Simulation summary

We ran HSE06 on TiVGe (#25) (remark: doubtful: it includes the strain energy of another functional's geometry) and found that its formation energy is -0.53 eV atom⁻¹.

When ordered Hf₀.₅Zr₀.₅STe (#156) is calculated with HSE06 (remark: doubtful: it includes the strain energy of another functional's geometry), the formation energy is -1.38 eV atom⁻¹.

When BaSrPdAg (Amm2) is calculated with r²SCAN, the formation energy is -0.43 eV atom⁻¹.

We ran PBEsol on Ru₆GeSi₂ (#174) and found that its formation energy is -0.22 eV atom⁻¹.

We ran r²SCAN on RbRhTe₂ (#160) (remark: doubtful: two programs disagree under PBEsol) and found that its formation energy is -0.73 eV atom⁻¹.

We ran r²SCAN on ordered Al₀.₂₅In₀.₇₅N (#215) and found that its formation energy is -0.43 eV atom⁻¹.

When Pb₂SiGe₂C (#156) is calculated with r²SCAN, the formation energy is 0.62 eV atom⁻¹.

We ran PBEsol on ordered CuGa₀.₅Al₀.₅O₂ (#82) and found that its formation energy is -1.54 eV atom⁻¹.